PBEsol predicts that amorphous Ni5Al3 (melt-quenched) (remark: a learned potential made the glass) has an electronic DOS N(ε_F) per atom of 0.60 states/(eV atom) and an energy above the Cmmm crystal of 0.173 eV/atom. PBEsol predicts that Ru80Al20 as a non-crystalline solid (melt-quenched) (remark: one sample is partly crystalline; a learned potential made the glass) has an electronic DOS N(ε_F) per atom of 0.90 states/(eV atom). r2SCAN gives a free-standing 0.67 nm thick (111) film of Ir (space group Fm-3m) (3 atomic layers, with 7.8 H atoms/nm² adsorbed in an ordered layer on the top face) a N(E_F) per atom of the conductor of 0.915 states/(eV atom). r2SCAN predicts that a free-standing 0.71 nm thick (111) film of Al3Sc (space group Pm-3m) (3 atomic layers) has a g(E_F), electronic density of states per atom at the Fermi level of 0.456 states/(eV atom). PBEsol on rescaled r2SCAN geometries gives a freestanding [0001]-oriented nanowire, 0.48 nm in diameter, of hexagonal VSi2 (space group P6_222, No. 180) (9 atoms per repeat, as V3Si6) (remark: partly reconstructed from the ideal cut; functionals differ widely on its moments) a g(E_F), electronic density of states per atom at the Fermi level of 0.883 states/(eV atom). r2SCAN gives a free-standing (100) nanofilm (thickness 1.12 nm) of orthorhombic PtSi (space group Pnma, No. 62) (16 atomic layers, both faces Si-terminated and cut 0.96 Å above the next Pt layer) a g(E_F), electronic density of states per atom at the Fermi level of 0.187 states/(eV atom). PBEsol on rescaled r2SCAN geometries gives a freestanding [100]-oriented nanowire, 0.44 nm in diameter, of orthorhombic IrSi (space group Pnma, No. 62) (6 atoms per repeat, as Ir3Si3) (remark: partly reconstructed from the ideal cut) a g(E_F), electronic density of states per atom at the Fermi level of 0.526 states/(eV atom). PBEsol predicts that randomly distributed substitutional P on Si sites in tetragonal WSi2 (space group I4/mmm, No. 139) (3.2 per 100 lattice sites, or 5% of the Si sites) has a g(E_F), electronic density of states per atom at the Fermi level of 0.16 states/(eV atom). RPBE on rescaled r2SCAN geometries gives a free-standing (111) nanofilm (thickness 1.84 nm) of cubic CoSi2 (space group Fm-3m, No. 225) (18 atomic layers, both faces Si-terminated and cut 0.77 Å above the next Co layer, with 8.2 N atoms/nm² adsorbed in an ordered layer on the top face) a N(E_F) per atom of the conductor of 0.400 states/(eV atom). PBEsol gives randomly distributed O interstitials in cubic NiSi2 (space group Fm-3m, No. 225) (12.1 per 100 lattice sites) (remark: many defects may have changed form on relaxing; not fully relaxed) a g(E_F), electronic density of states per atom at the Fermi level of 0.26 states/(eV atom). r2SCAN on PBEsol geometries gives randomly placed interstitial H atoms in Rh (space group Fm-3m) (12.0 per 100 lattice sites) a g(E_F), electronic density of states per atom at the Fermi level of 1.1 states/(eV atom). r2SCAN predicts that a free-standing (110) nanofilm (thickness 2.92 nm) of cubic W (space group Im-3m, No. 229) (13 atomic layers) has a g(E_F), electronic density of states per atom at the Fermi level of 0.478 states/(eV atom). PBEsol on rescaled r2SCAN geometries predicts that a free-standing 0.63 nm diameter [111] nanowire of TiN (space group Fm-3m) (24 atoms per repeat, as Ti12N12) has a g(E_F), electronic density of states per atom at the Fermi level of 0.647 states/(eV atom). r2SCAN predicts that a free-standing 0.4 nm thick (100) film of Al (space group Fm-3m) (2 atomic layers) has a g(E_F), electronic density of states per atom at the Fermi level of 0.464 states/(eV atom). r2SCAN gives a free-standing 0.31 nm thick (010) film of RhSi (space group Pnma) (2 atomic layers) a g(E_F), electronic density of states per atom at the Fermi level of 0.508 states/(eV atom). RPBE on rescaled r2SCAN geometries gives a free-standing (100) nanofilm (thickness 1.28 nm) of orthorhombic NiSi (space group Pnma, No. 62) (20 atomic layers, both faces Si-terminated and cut 0.87 Å above the next Ni layer) a g(E_F), electronic density of states per atom at the Fermi level of 0.477 states/(eV atom).